Calculated properties

formula, case, theory, remark, "ε(0/-1) − E_VBM, GaAs [eV]", "trap depth below the GaAs conduction band edge, 0/-1 transition [eV]", "E(0/-1) − E_V, with E_V of amorphous Al2O3 [eV]", trap level (0/-1) below E_C of a-Al2O3 [eV], "ε(-1/-2) − E_VBM, GaAs [eV]", "trap depth below the GaAs conduction band edge, -1/-2 transition [eV]"
Ga on As's site near the interface of Al2O3 on As-terminated GaAs(001), "9.4 Å into the GaAs from interface 2, the lower As-terminated (001) face of GaAs against Al2O3, at a site bonded to 4 Ga", DFT-HSE06, one site in one model; not converged with the cell's size; this method missed its lab check, 0.41, 0.84, 4.12, 1.32, 0.73, 0.52